With r2SCAN, we obtain for CaC2-type LuC2 (I4/mmm) a minimum optical phonon frequency ω_min at the Γ point (imaginary modes negative) of 318.4 cm⁻¹.
With BLYP, we obtain for WMoN2 (P-6m2) (-2% biaxial strain in the (0001) plane) a volume of 10.4 Å3/atom.
With LDA, we obtain for trigonal TiWS3Se (P3m1) (-0.75% biaxial strain parallel to (0001)) a density of states N(E) averaged over approximately EF ± 0.2 eV of 0.270 states/eV per atom.
Calculations on trigonal VMoN2 (vanadium molybdenum nitride) (P3m1) with PBE yield a volume of 9.4 Å3/atom.
Calculations on monoclinic Pb2Sn2SeSTe2 (Pm) (+1% biaxial strain parallel to (001)) with PET-OMAD-S (machine-learned potential) yield an E_strain of 0.919 meV per atom and an average in-plane normal stress (+ tensile, − compressive) of 0.483 GPa.
Calculations on hexagonal In2GaAlSe6 (indium gallium aluminum selenide) (P-6m2) with r2SCAN yield a volume of 24.6 Å3/atom.
As measured, unstrained HgSe (F-43m) has a band gap of 0.0 eV (zero-gap material). Calculations on zinc-blende mercury selenide (F-43m) (+1.5% biaxial strain parallel to (001)) with r2SCAN yield a computed band-gap energy of 0.00 eV.
With MACE-MPA-0 (machine-learned potential), we obtain for MoSn3S8 (R-3m) a volume of 23.3 Å3/atom.
Calculations on YAl3N4 (Cm) with PBE yield a mean bond length between the Y site and its 4 nearest neighbours of 2.172 Å.
With rev-vdW-DF2, we obtain for orthorhombic Fe2CoNi5 intermetallic (Pmmm) a density of states N(E) averaged over approximately EF ± 0.2 eV of 0.701 states/eV per atom, a DOS spin polarization near EF of -56.11 % and a maximum site-projected spin moment of 2.791 μB.
With PBEsol, we obtain for rhombohedral Zr3Ge3N8 (R3) ((0001) biaxial strain, ε∥ = +2%, ε⊥ = 0) an E_strain of 6.420 meV per atom and an average in-plane normal stress (+ tensile, − compressive) of 3.732 GPa.
Calculations on Ag2In2SeTe3 (C2) (+2.4% biaxial strain in the (001) plane) with r2SCAN yield a computed band-gap energy of 0.38 eV.